Simulation summary

r²SCAN+rVV10 and r²SCAN run on Sr2GeS4 in Ama2 finished: mean longitudinal polar phonon = 27 meV
r²SCAN+rVV10 and r²SCAN run on Ba1 Ca1 Te2 in R-3m finished: mean longitudinal polar phonon = 22 meV
r²SCAN+rVV10 and r²SCAN run on Ba2ScInS5 in Cmc21 finished: mean longitudinal polar phonon = 33 meV
r2SCAN meta-GGA run on Hf2 N4 Sr1 Zn1 in Cmcm finished: mean longitudinal polar phonon = 62 meV
r²SCAN+rVV10 and r²SCAN run on Cd2 S1 Se1 in P3m1 finished: mean longitudinal polar phonon = 31 meV
r²SCAN+rVV10 and r²SCAN run on Cs1 Se3 Sn1 in P-1 finished: mean longitudinal polar phonon = 17 meV
r2SCAN meta-GGA run on Hf2(PO4)2(SO4) in Cc finished: mean longitudinal polar phonon = 74 meV
r²SCAN+rVV10 and r²SCAN run on Al4Sb3As in P-43m finished: mean longitudinal polar phonon = 43 meV